Calculated properties

initially unpassivated ZrN(100) with oxygen adsorbed to an areal density of 2.4 atoms/nm², 0.84 nm^2 surface supercell / r2SCAN+rVV10 (remark: a rebuilt layer, which a real surface needn't reach; from a provisional projection) / mean ICOHP in the starting surface of the zirconium–nitrogen back bonds that remain intact, surface Zr subsequently bonded to 1 added O -3.69 eV / mean ICOHP of remaining zirconium–nitrogen back bonds after the modification at surface Zr attached to 1 added O -3.21 eV
β-Si3N4(0001) surface bearing 6.0 OH and 6.0 NH per nm², with 2.7 HCl per nm² adsorbed, 1.50 nm^2 surface supercell / r2SCAN+rVV10 (remark: a rebuilt layer, which a real surface needn't reach; from a provisional projection; the starting surface has a lower form) / mean ICOHP in the starting surface of the silicon–nitrogen back bonds that remain intact, surface Si subsequently bonded to 1 added Cl -8.11 eV / mean ICOHP of remaining silicon–nitrogen back bonds after the modification at surface Si attached to 1 added Cl -8.18 eV